First-principles data

Within LDA, Sn3Ge2C3 (space group Cmm2) (remark: doubtful: the cell and its end members may not have kept one structure) is found to have an enthalpy of mixing ΔH_mix from the P-43m end members Sn3C5 and Sn3Ge5 of 13.80 meV atom⁻¹.